DFT results

HfZrO4 in Pc, W on Hf's site next to interstitial H, net spin 1 μB at charge -2 and 0 μB at charge -3, in a metastable form at charge -3
functional: r2SCAN + one-dimensional multiphonon theory with HSE06 coupling
remark: such values missed their lab check badly, and real capture can be far faster
electron-capture cross section of the -2 charge state at 300 K, direct multiphonon process: 2.2e-21 cm²

polar orthorhombic (Pca21) HfO2 with Pr on 18.8% of the cation sites and compensating vacancies on 4.69% of the O sites, σ = 0, Hf26Pr6O61 SQS (one configuration), monodomain, direction 1 = longest axis, direction 3 = +P defined from the fluorite structure
functional: r2SCAN
remark: not checked against measurements; the polar phase is strongly distorted
piezoelectric coefficient e33: -0.77 C/m2
piezoelectric coefficient e31: -1.15 C/m2
piezoelectric coefficient e32: -0.65 C/m2
piezoelectric coefficient e15: 0.06 C/m2
piezoelectric coefficient e24: 0.39 C/m2

pristine Mo(110), band of the symmetric Mo-O stretch of OH bonded to three Mo (one mode per cell) at the reacting site after the step H2O → OH* + H* (H2O dissociates at a bond to H), 1.1 nm² supercell
functional: PBEsol
remark: such values missed their lab check in r2SCAN+rVV10; the product may have lower forms
ν̃_harm: 454 cm-1

a-GaZnO (Ga:Zn = 1:1), Zn atom (bonded to 4 O; to 3 O without the defect; 3.96 Å from the defect) at an O vacancy holding two H (charge +2; as one H on metal and a hydroxyl; the missing O was bonded to 2 Ga and 1 Zn; nearest metals Zn at 1.7 Å, Ga at 1.8 Å, Ga at 3.0 Å, Ga at 3.1 Å and Ga at 3.6 Å)
functional: LAK on r2SCAN geometries
remark: such values missed their lab check; a learned potential made the glass; includes a lasting rearrangement of the glass
nuclear quadrupole coupling constant C_Q of ⁶⁷Zn: -29.2 MHz

α-cristobalite SiO2(101) with a single-silanol density of 4.9 nm⁻², band of the skeletal bend at N bonded to two C, Hf and Si (one mode per cell) at the reacting site after the step Hf-O-H* + SiH(NMe2)3 → Hf-O-SiH(NMe2)2* + HNMe2 (earlier: HfCl4 binds at O-H and loses Cl as HCl, then H2O replaces the grafted group's Cl with OH, releasing HCl (three times)), 1.6 nm² supercell
functional: PBEsol
remark: such values missed their lab check in r2SCAN+rVV10; the product may have lower forms
ν̃_harm: 407 cm-1

amorphous HfO2 (6.7 OH per nm²) after substitution of Br for OH at 0.8 per nm², recoil ejection of HfBr from the surface, 15.79 eV of recoil energy imparted along the outward normal to the entire HfBr moiety, attached via 6 Hf–O bonds with its Hf lying 2.37 Å beneath the topmost atom, 1.19 nm² simulation cell, 0 K, single run
functional: r2SCAN molecular dynamics
remark: may be off, as the trajectory didn't conserve energy well; a learned potential made the glass
angle between the HfBr(OH)4 velocity and the surface normal at the moment of escape: 10 degrees
lateral kinetic energy of HfBr(OH)4 as it clears the surface: 0.10 eV
internal kinetic energy of HfBr(OH)4 at the moment of escape: 1.44 eV
total kinetic energy of the slab atoms at the moment the HfBr(OH)4 comes clear: 0.98 eV
greatest atomic displacement in the substrate at the instant the recoiling HfBr(OH)4 escapes: 0.93 Å

hydroxylated α-Al2O3(0001) termination with 15.3 μ-OH/nm², Cl atom (in Cl4Ta; bonded to Ta; accepting an H bond from O; one of 4 alike) of the adsorbed product of the step O-H* + TaCl5 → O-TaCl4* + HCl, adsorption density 0.73 nm⁻²
functional: PBEsol ΔSCF on r2SCAN+rVV10 geometries
remark: not checked against measurements; the product may have lower forms
Cl 2p3/2 chemical shift referenced to gas-phase TaCl5, mean of 5 Cl bonded to Ta: -3.48 eV

Si3H8* dissociation to SiH3SiHSiH3* + H* on the (111) face of Si-terminated NiSi2 carrying 5.2 CH2CHCH2 per nm², 1.15 nm² surface supercell
functional: rev-vdW-DF2
remark: this method missed its lab check on clean surfaces' barriers; the surface itself rearranges; the layer has a lower arrangement that the search missed; the layer rearranges into a lower form than its reference; the search may have missed a lower arrangement of the layer; the barrier may be too low, as DFT didn't follow the whole path
activation energy from the adsorbed reactant: 1.44 eV
reverse barrier height, E_b,rev, from products at infinite separation on the surface: 1.09 eV

Al(N(CH3)3) adsorbed on Al/Cu-terminated η2-CuAl(001) (axes b < c < a)
functional: rev-vdW-DF2
shortest aluminum-aluminum bond from adsorbate to surface: 2.59 Å
shortest interfacial Al–Cu bond, adsorbate Al to surface Cu: 2.64 Å
d(Al–N) in the adsorbate: 2.10 Å
d(C–N) in the adsorbate: 1.48 Å

aqueous HF + H3PO4 etch step that breaks the Si-O bond of the SiO2 model cluster Si(OSiH3)2(OH)-OH, microsolvated by 3 additional H2O, c(preassociated etchant) = 1 mol/L, associative path
functional: ωB97M-V/C-PCM//B3LYP-D4
remark: this method missed its lab check
complexation free energy at 25 °C (reactant complex minus separated reactants): 42.7 kJ mol⁻¹
first transition-state free energy with respect to infinitely separated reactants (silicon–fluorine bond formation and hydrogen transfer, 25 °C): 66.9 kJ mol⁻¹
G_rel of the 1st intermediate (adduct, T = 25 °C, referenced to separated reactants): 44.5 kJ mol⁻¹
Gibbs free energy of the second intermediate (adduct) relative to the separated reactants at 25 °C: 38.2 kJ mol⁻¹
relative Gibbs energy of TS3 (Si-O scission, 25 °C, separated reactants = 0): 60.0 kJ mol⁻¹
ΔG of the product complex vs. separated reactants (25 °C): 5.8 kJ mol⁻¹

SiO2-covered Si(001), O atom (bonded to 1 Si at 1.60 Å and 1 Al at 1.68 Å with an angle of 121°; bonded to the added Al; 4.3 Å into the amorphous SiO2 from the interface) at a Si dangling bond (backed by three O) with Al in place of the Si (charge 0; 3.2 Å into the amorphous SiO2 from the interface) in a stack
functional: HSE06
remark: one small model of the interface
IAO atomic charge of oxygen in the electronic ground state: -0.95 e

reaction CHC(O)CHCO* + O* → CC(O)CHCO* + OH* on the Rh(100) surface
functional: optB88-vdW//rev-vdW-DF2
remark: not checked against measurements
surface reaction energy ΔE, each adsorbate in its own cell: 0.04 eV

adsorbed Al(N(CH3)2)2 on the aluminum-terminated (100) surface of NiAl
functional: optB88-vdW//rev-vdW-DF2
remark: the same calculation in rev-vdW-DF2 missed its lab check
formation energy relative to Al(s), CH4(g), NH3(g) and H2(g): 0.56 eV

Ga on Si's site near the interface of amorphous SiO2 on amorphous InGaZnO4, 5.7 Å into the amorphous SiO2 from interface 2, at a site bonded to 4 O
functional: HISS
remark: one site in one model; shallow levels aren't counted
preferred charge state for a Fermi level at the valence band top of amorphous InGaZnO4: 1 e
equilibrium defect charge in the n-type limit, E_F = E_C of amorphous InGaZnO4: -1 e

reaction Ir(MeCp)(chd)* → Ir(cyclo[CH2CHCHCHCHCH])(MeCp)* + H* on Ir(111) precovered with 5.6 CO per nm², 1.61 nm² cell, chd: 1,3-cyclohexadiene
functional: harmonic transition-state theory on r2SCAN+rVV10//rev-vdW-DF2
remark: the same calculation in rev-vdW-DF2 missed its lab check on clean surfaces' barriers; any barrier to entering the layer is left out; may be too fast, as any rise to the separated fragments isn't counted
log10 of the reactive sticking coefficient at 300 °C, neglecting site blocking by the layer: 0.0

the reaction Al(CH3CH(CH2)CH3)2* → Al(CH3CH(CH2)CH3)* + CH3CH(CH2)CH3* on Al/Cu-terminated θ-CuAl2(101)
functional: optB88-vdW//rev-vdW-DF2
remark: this method puts whole depositions too far uphill
surface reaction energy ΔE, each adsorbate in its own cell: 0.10 eV